HSE06 hybrid DFT run on SrAuSbSe3 (P21/m) finished: calculated band gap = 0.00 eV